DFT results

orthorhombic CdAl2SiN4 [Pmn21] was studied in an optimally tuned hybrid with spin-orbit coupling, where its calculated VBM–CBM gap equals 4.30 eV.
trigonal ordered K0.5Na0.5Cu3S2 [P-3m1] was studied in DD-r²SCANH with spin-orbit coupling, where its calculated VBM–CBM gap equals 2.22 eV.
Within HSE06+D3, orthorhombic CaSnS3 [Pnma] is found to have a calculated VBM–CBM gap of 1.51 eV. Experimentally, CaSnS3 (orthorhombic, Pnma) has a band gap of 1.72 eV (film).
Within hybrid DFT (HSE06), In3PS3 [C2221] is found to have a calculated VBM–CBM gap of 1.97 eV.
GaAlSb2 [P-4m2] was studied in hybrid DFT (HSE06), where its calculated VBM–CBM gap equals 1.10 eV.
Within hybrid DFT (HSE06), cubic Ge3OF4 [P213] is found to have a calculated VBM–CBM gap of 4.94 eV.
Ga2Si2O7 [C2/m] was studied in DFT (r2SCAN), where its calculated VBM–CBM gap equals 4.56 eV.
Within hybrid DFT (HSE06), orthorhombic CuPdCl4 [Pbam] is found to have a calculated VBM–CBM gap of 2.59 eV.